Calculated properties

Calculations on cation–anion co-doped tetragonal HfO2 (P42/nmc) with Nb on 3.12% of cation sites and N on 1.56% of anion sites (zero pressure, one Hf31NbO63N SQS) with HSE06 on r²SCAN+rVV10 geometries (remark: not checked against measurements) yield a computed band-gap energy (counting any defect levels) of 4.90 eV.
Calculations on wurtzite GaN with La on 33.3% of the cation sites ((0001) film at +1% biaxial strain, one quasi-random Ga32La16N48 cell) with HSE06 on r²SCAN+rVV10 geometries (remark: this method missed its lab check) yield a computed band-gap energy (counting any defect levels) of 2.26 eV.
With hybrid DFT (HSE06), we obtain for wurtzite Ga0.75Sc0.25N with 12.5% In on the cation sublattice (zero pressure, one Ga30Sc12In6N48 SQS) (remark: this method missed its lab check) a computed band-gap energy (counting any defect levels) of 3.19 eV.
Calculations on brookite TiO2 with 1 Al for Ti and 1 P for Ti in 16 formula units (lowest-energy configuration found, zero stress, space group P1) with HSE06 on r²SCAN+rVV10 geometries (remark: not checked against measurements; the brookite cell's phonons weren't tested) yield a computed band-gap energy of 3.84 eV.
Calculations on Mg-substituted ZnO in the zinc blende structure, with a Mg cation site fraction of 41.7% (zero pressure, one Zn28Mg20O48 SQS) with HSE06 on r²SCAN+rVV10 geometries (remark: this method missed its lab check) yield a computed band-gap energy (counting any defect levels) of 3.42 eV.
With HSE06 on r²SCAN+rVV10 geometries, we obtain for Pca2₁ Hf0.5Zr0.5O2 with 6.25% Lu on cation sites, compensated by vacancies on 1.56% of O sites ((001) film, in-plane biaxial strain -2%, a single quasi-random Hf15Zr15Lu2O63 configuration) (remark: not checked against measurements) a computed band-gap energy (counting any defect levels) of 4.92 eV.
With HSE06 on r²SCAN+rVV10 geometries, we obtain for polar orthorhombic (Pca21) HfO2 with uncompensated vacancies on 6.25% of the O sites (stress-free, Hf32O60 cell, lowest unconstrained path found for polarization reversal in 32 formula units) a computed band-gap energy (at the transition state) of 1.79 eV.
With HSE06 on r²SCAN+rVV10 geometries, we obtain for wurtzite MgO (fully optimized at 0 GPa, P63/mmc space group) (remark: not checked against measurements; the wurtzite cell's phonons weren't tested) a computed band-gap energy of 5.12 eV.
With HSE06 on r²SCAN+rVV10 geometries, we obtain for polar orthorhombic HfO2 with Ce substituting for 6.25% of the cations (0% biaxially strained (001) film, disorder represented by a single Hf30Ce2O64 SQS, concerted polarization flip via Pbcm as the oxygens pass between cations from one side of their plane to the other) a computed band-gap energy (at the transition state) of 3.95 eV.
Calculations on Ba-W co-doped m-ZrO2 (P21/c), 6.25 cat% Ba and 6.25 cat% W (zero pressure, one Zr28Ba2W2O64 SQS) with DFT (LDA) (remark: not checked against measurements) yield a computed band-gap energy (counting any defect levels) of 2.34 eV.
Calculations on rock salt Zn0.67Mg0.33O with Ge on 2.08% of the cation sites and compensating vacancies on 2.08% of the cation sites (stress-free, one quasi-random Zn30Mg16GeO48 cell) with DFT-PBEsol (remark: the same calculation in HSE06 missed its lab check) yield a computed band-gap energy (counting any defect levels) of 1.56 eV.
With r²SCAN+rVV10, we obtain for wurtzite ZnO with 50% Be on the cation sublattice (zero pressure, one Zn24Be24O48 SQS) (remark: the same calculation in HSE06 missed its lab check) a computed band-gap energy (counting any defect levels) of 3.03 eV.
With r²SCAN+rVV10, we obtain for Pca2₁ HfO2 with 3.12% Ca on cation sites, compensated by vacancies on 1.56% of O sites ((001) film, in-plane biaxial strain -1%, a single quasi-random Hf31CaO63 configuration) (remark: not checked against measurements) a computed band-gap energy (counting any defect levels) of 4.07 eV.
With HSE06 on r²SCAN+rVV10 geometries, we obtain for rock-salt BaO (space group No. 225) a computed band-gap energy of 3.31 eV. Experimentally, it has a band gap of 4.0 eV (rocksalt).
With HSE06 on r²SCAN+rVV10 geometries, we obtain for wurtzite-type GaN ((0001) film biaxially strained by +1%, P reversal in 48 f.u., lowest path found, path unconstrained) a computed band-gap energy (at the transition state) of 3.02 eV.
Calculations on germanium-doped Hf0.5Zr0.5O2, monoclinic P21/c polymorph, 6.25% cation-site doping (in-plane lattice fixed to the polar phase's (001) plane at -2% biaxial strain, most stable orientation of this phase, one Hf15Zr15Ge2O64 special quasirandom structure) with HSE06 on r²SCAN+rVV10 geometries (remark: not checked against measurements) yield a computed band-gap energy (counting any defect levels) of 5.15 eV.
Calculations on wurtzite AlN with La on 8.33% of the cation sites ((0001) film at -3% biaxial strain, one quasi-random Al44La4N48 cell, uniform polarization reversal through the layered hexagonal structure) with HSE06 on r²SCAN+rVV10 geometries yield a computed band-gap energy (at the transition state) of 3.27 eV.
Calculations on tetragonal (P42/nmc) ZrO2 with Gd on 6.25% of the cation sites and compensating vacancies on 1.56% of the O sites (clamped to the polar phase's (111) plane at 0% biaxial strain, in its own lowest orientation, one quasi-random Zr30Gd2O63 cell) with DFT (r2SCAN) (remark: not checked against measurements; 4f levels left out) yield a computed band-gap energy (counting any defect levels) of 4.54 eV.
Calculations on rocksalt-structured GaN with substitutional Sc at a cation fraction of 58.3% (zero pressure, one Sc28Ga20N48 SQS) with HSE06 on r²SCAN+rVV10 geometries (remark: this method missed its lab check) yield a computed band-gap energy (counting any defect levels) of 2.21 eV.
Calculations on perovskite SrTiO3:Hf (1 Hf_Ti per 4 f.u.) ((001) layer lattice-matched to SrRuO3 by in-plane strain, P4 symmetry) with HSE06 on r²SCAN+rVV10 geometries (remark: not checked against measurements; functionals give different space groups; for one orientation of the dopants) yield a computed band-gap energy of 3.60 eV.
Calculations on rock-salt MgO with 1 Be for Mg in 16 formula units ((111) film at -2% biaxial strain, space group Cm) with DD-PBE0 on r²SCAN+rVV10 geometries (remark: not checked against measurements) yield a computed band-gap energy of 8.19 eV.
With hybrid DFT (HSE06), we obtain for Mg-Mo co-doped wurtzite AlN with 12.5% Mg and 4.17% Mo on the cation sites (zero pressure, one Al40Mg6Mo2N48 SQS) (remark: this method missed its lab check) a computed band-gap energy (counting any defect levels) of 2.08 eV.
With HSE06 on r²SCAN+rVV10 geometries, we obtain for monoclinic (P21/c) ZrO2 with Ti on 6.25% of the cation sites (clamped to the polar phase's (111) plane at +3% biaxial strain, in its own lowest orientation, one quasi-random Zr30Ti2O64 cell) (remark: not checked against measurements) a computed band-gap energy (counting any defect levels) of 4.81 eV.
Calculations on a rutile cell of 8 TiO2 formula units in which germanium replaces 1 of the titanium atoms ((001) film, 0% epitaxial strain, C2/m structure) with HSE06 on r²SCAN+rVV10 geometries (remark: not checked against measurements) yield a computed band-gap energy of 3.46 eV.
Calculations on perovskite SrTiO3 with 2 Gd for Sr and 1 Sr vacancy in 4 formula units (lowest arrangement found, stress-free, space group Pm) with r²SCAN+rVV10 (remark: not checked against measurements; 4f levels left out) yield a computed band-gap energy of 2.95 eV.
With DFT-PBEsol, we obtain for polar orthorhombic (Pca21) Hf0.5Zr0.5O2 with In on 12.5% of the cation sites and Ta on 12.5% of the cation sites (stress-free, one quasi-random Hf12Zr12In4Ta4O64 cell) (remark: not checked against measurements) a computed band-gap energy (counting any defect levels) of 3.58 eV.
Calculations on layered hexagonal Al0.75Sc0.25N doped with 16.7 cat% Ga, held flat (epitaxially strained to the (0001) plane of the wurtzite phase at +3% biaxial strain, single Al28Sc12Ga8N48 SQS) with DFT (LDA) (remark: the same calculation in HSE06 missed its lab check) yield a computed band-gap energy (counting any defect levels) of 1.76 eV.
Calculations on Pca2₁ HfO2 with 6.25% Nd on cation sites, compensated by vacancies on 1.56% of O sites (all stresses relaxed to zero, one SQS model Hf30Nd2O63, homogeneous (not domain-wall) switching with polar and spacer layers swapped) with HSE06 on r²SCAN+rVV10 geometries (remark: another path to the same state is lower; 4f levels left out) yield a computed band-gap energy (at the transition state) of 5.08 eV.
Calculations on Mg-Ti co-doped wurtzite AlN with 25% Mg and 25% Ti on the cation sites (zero pressure, one Al24Mg12Ti12N48 SQS) with HSE06 on r²SCAN+rVV10 geometries (remark: this method missed its lab check) yield a computed band-gap energy (counting any defect levels) of 2.50 eV.
With hybrid DFT (HSE06), we obtain for monoclinic (P21/c) Hf0.5Zr0.5O2 with La on 12.5% of the cation sites, Ce on 6.25% of the cation sites and compensating vacancies on 3.12% of the O sites (stress-free, one quasi-random Hf13Zr13La4Ce2O62 cell) (remark: not checked against measurements) a computed band-gap energy (counting any defect levels) of 3.93 eV.
Calculations on TiO2 (anatase, 12 f.u.) with 1 of the Ti sites occupied by Ca and 1 of the O sites vacant (lowest-energy config. found, stress = 0, SG Cm) with HSE06 on r²SCAN+rVV10 geometries (remark: not checked against measurements) yield a computed band-gap energy of 4.19 eV.
With DFT-PBEsol, we obtain for monoclinic (P21/c) ZrO2 with S on 3.12% of the anion sites (relaxed lattice, Zr32O62S2 simulation cell) (remark: not checked against measurements) a computed band-gap energy (counting any defect levels) of 2.35 eV.